Calculated properties

r2SCAN predicts that trigonal CdZn3S3Te (P3m1) has a unit-cell parameter a of 3.978 Å and a cell length c of 26.77 Å.
r2SCAN predicts that hexagonal VW2CN2 (P-6m2) has a unit-cell parameter a of 2.856 Å, a cell length c of 8.278 Å, a mass per unit volume of 13.03 g cm⁻³, a ⟨dNN⟩ of 2.141 Å and a shortest nearest-neighbor distance of 2.117 Å.
r2SCAN gives Sb replacing In (Sb_In) (site 1 of 2) in monoclinic In3Ga2Te5 (C2/m) (with 11.1% antimony) a unit-cell parameter a of 14.27 Å, a b-axis length of 4.320 Å, a cell length c of 10.59 Å, a mean distance between the dopant and its 6 nearest neighbours of 3.091 Å and a volumetric strain based on volume per atom of 0.571 %.
PBEsol predicts that a sheet of Sb3AsS6 has a unit-cell parameter a of 3.739 Å, a b-axis length of 9.957 Å and a distance between the outermost atomic planes of 5.298 Å.
r2SCAN predicts that N replacing C (N_C) in rhombohedral Zr6InC (R-3) (1 out of 4) has a unit-cell parameter a of 8.630 Å, a cell length c of 7.792 Å, a mean distance between the dopant and its 6 nearest neighbours of 2.250 Å and a volumetric strain based on volume per atom of -0.549 %.
r2SCAN predicts that Ga replacing Mg (Ga_Mg) in cubic Mg6TiO8 (Fm-3m) (1 out of 24) has a unit-cell parameter a of 8.423 Å, a mean distance between the dopant and its 6 nearest neighbours of 2.037 Å and a volumetric strain based on volume per atom of -0.149 %.
HSE06 gives rhombohedral In8Al15GeP24 (R3) a unit-cell parameter a of 13.70 Å and a cell length c of 19.64 Å.
PBEsol predicts that Hg replacing Au (Hg_Au) in tetragonal Pd2NiAu (P4/mmm) (1 out of 8) has a unit-cell parameter a of 2.793 Å, a cell length c of 7.314 Å, a mean distance between the dopant and its 12 nearest neighbours of 2.833 Å and a volumetric strain based on volume per atom of 0.492 %.